{"compound": "Ru3AuAlB7", "space_group": "Pm", "method": "GGA-PBEsol", "density of states within about 0.4 eV of the Fermi level [states/eV per atom]": 0.272}
{"compound": "Mn3OF5", "space_group": "P-1", "system": "+4.5% biaxial strain parallel to (001)", "method": "GGA-PBE", "remark": "not the ground state", "density of states within about 0.4 eV of the Fermi level [states/eV per atom]": 0.177, "spin polarisation near the Fermi level [%]": 100, "largest spin moment on one atom [μB]": 4.585}
{"compound": "NbWTi2O8", "space_group": "Cm", "method": "r²SCAN", "density of states within about 0.4 eV of the Fermi level [states/eV per atom]": 0.148}
{"compound": "simple cubic Ge", "method": "r²SCAN", "density of states within about 0.4 eV of the Fermi level [states/eV per atom]": 0.449, "highest zone-centre vibration of the computed cell [cm⁻¹]": 138.7}
{"compound": "ordered Zr0.25Ti0.75N", "space_group": "Cmmm", "system": "uniaxial strain ∥ [100]: +3%", "method": "GGA-PBE", "density of states within about 0.4 eV of the Fermi level [states/eV per atom]": 0.416, "energy relative to the unstrained cell [meV/atom]": 10.87, "uniaxial stress, positive in tension [GPa]": 11.16}
{"compound": "ordered W0.5Mo0.5As0.5P0.5", "space_group": "Pmm2", "system": "+4.5% strain along the [010] axis, no transverse cell relaxation", "method": "GGA-PBE", "density of states within about 0.4 eV of the Fermi level [states/eV per atom]": 0.546, "energy relative to the unstrained cell [meV/atom]": 36.38, "uniaxial stress, positive in tension [GPa]": 16.01}
{"compound": "L12 MnZn3", "space_group": "Pm-3m", "system": "spins alternating (111) planes", "method": "GGA-PBE", "density of states within about 0.4 eV of the Fermi level [states/eV per atom]": 0.695, "largest spin moment on one atom [μB]": 2.768, "energy relative to the ferromagnetic start [meV per Mn atom]": 214.4, "experiment": "MnZn3 (α): ordered moment = 2.5 μB (for Mn, neutron diffraction)"}
{"compound": "WSiC2", "space_group": "Pm", "system": "uniaxial strain ∥ [010]: +0.5%", "method": "r²SCAN", "density of states within about 0.4 eV of the Fermi level [states/eV per atom]": 0.318, "energy relative to the unstrained cell [meV/atom]": 0.257, "uniaxial stress, positive in tension [GPa]": 1.623}
{"compound": "WAsO5", "space_group": "Pnma", "system": "with the lattice vectors of WPO5", "method": "GGA-PBE", "remark": "doubtful", "density of states within about 0.4 eV of the Fermi level [states/eV per atom]": 0.301}
{"compound": "EuVSe4", "space_group": "I41/amd", "method": "r²SCAN", "remark": "doubtful", "density of states within about 0.4 eV of the Fermi level [states/eV per atom]": 0.708, "spin polarisation near the Fermi level [%]": 80.15}
{"compound": "W3C", "space_group": "Pnma", "method": "rev-vdW-DF2", "density of states within about 0.4 eV of the Fermi level [states/eV per atom]": 0.451}
{"compound": "rhombohedral Bi", "method": "PBE+D3", "remark": "doubtful", "density of states within about 0.4 eV of the Fermi level [states/eV per atom]": 0.179}
{"compound": "SnPb5C4Ge2", "space_group": "P3m1", "system": "at 2 GPa", "method": "DFT-LDA", "density of states within about 0.4 eV of the Fermi level [states/eV per atom]": 0.194}
{"compound": "ZnGa4", "space_group": "Ccce", "system": "with the lattice vectors of AuGa4", "method": "r²SCAN", "remark": "doubtful", "density of states within about 0.4 eV of the Fermi level [states/eV per atom]": 0.331}
{"compound": "Zr3W3C5", "space_group": "Cm", "method": "GGA-PBE", "density of states within about 0.4 eV of the Fermi level [states/eV per atom]": 0.372}
{"compound": "La3Ru8B6", "space_group": "Fmmm", "system": "shear strain of +5.4% between the [100] and [001] directions", "method": "BLYP", "density of states within about 0.4 eV of the Fermi level [states/eV per atom]": 0.657}